Calculations on the etch step (*N)2Si(OH)2 + H2O(g) + NH3(g) → (*N)Si(OH)3 + *NH + NH3(g) (H2O breaking the Si-N back bond, with NH3 as the proton's relay; once the site has reacted with 1 H2O; the site also has a dative bond to *NH2) on β-Si3N4(0001) with 6.0 × 10^14 cm⁻² NH2 and 6.0 × 10^14 cm⁻² NH (surface unit cell of 1.50 nm²) with ωB97M-V//r2SCAN+rVV10 with a CCSD(T) cluster correction (remark: not checked against measurements) yield a total adsorption energy of both molecules before reaction, negative if bound of -0.92 eV.
With r2SCAN+rVV10, we obtain for the etch step (*Ge)SiF3 + HF(g) + H2O(g) → *GeH + H2O(g) + SiF4(g) (HF breaking the last Si-Ge back bond, with H2O as the proton's relay) on hydrogen-terminated germanium (111) with one Ge-H bond per top-layer atom (1.25 nm² supercell) (remark: not checked against measurements) a total adsorption energy of the two co-adsorbed reactants (negative for exothermic adsorption) of -0.86 eV.